Crystal & Symmetry & System & Method & Result \\
\hline
AlN & P63mc & Cd on Al's site at the prismatic stacking fault on (11-20), with a shift of 1/2[1-101], charge -1 & r2SCAN & net atomic charge of Cd from Bader analysis, site nearest the fault plane 0.96 e; d$_{NN}$(Cd), site closest to fault plane 2.106 Å; Bader charge of Cd far from the fault 0.97 e; shortest interatomic distance to Cd at a site far from the fault 2.166 Å \\
Cd adatom on free-standing graphene with a tetravacancy (one C and its three nearest neighbours removed) & - & where it lands & r2SCAN+rVV10 & q$_{Bader}$(Cd) 0.04 e; atomic moment of cadmium by Hirshfeld analysis 0.01 Bohr magnetons; total spin moment of the cell 0.99 Bohr magnetons; minimum Cd–C separation 3.71 Å \\